Computed values

Task: estimate the optB86b-vdW on r2SCAN geometries result for a neutral missing Ta atom (V_{Ta}) in TaSi2 (space group P6222) (remark: not checked against measurements).
Answer: formation energy referenced to bulk Ta 3.09 eV